First-principles data

Ga3Al2As3Sb2 in Cm, monoclinic, (010) face, 8.3 Å thin film by HSE06 -> mean nearest-neighbor separation 2.482 Å, slab thickness d between the centres of the outermost atoms 7.003 Å, shortest nearest-neighbor distance 2.427 Å
ScCr6Ge6 in P6/mmm, (10-11) surface, 3.8 Å film by PBEsol (remark: doubtful: the cells may be in different spin or electronic states, so their differences needn't come from the stated change) -> work function φ 4.64 eV
CuAgCdGeSTe3 in P1 by WC (remark: doubtful: it includes the strain energy of another functional's geometry) -> energy of mixing ΔE_mix (reference states: Cu2CdGeSTe3 and Ag2CdGeSTe3, both in space group Cm) -1.087 meV per atom
Nb5Si3 in Fmmm, V substituting for Nb (4-fold site), 1 in 20 by PBEsol -> energy of substitution 0.02 eV
Pd-Au-Ag-In compound PdAuAgIn in I-4m2, tetragonal, (100) face, 10.4 Å thin film by rVV10 -> computed E_g 0.00 eV
hexagonal perovskite rubidium cobalt trichloride in P6_3/mmc, hexagonal, (11-20) face, 13.8 Å thin film by r2SCAN -> maximum atom-resolved spin moment 2.627 Bohr magnetons
Sc-Ag-Zn compound ScAg2Zn in P4mm, tetragonal by r2SCAN+D3(BJ) -> V/N 17.3 Å³ per atom
ZnPSeS2 in C2/m, monoclinic, nanosheet, 1 ML by r2SCAN+D4 -> energy of cleavage 0.23 J/m2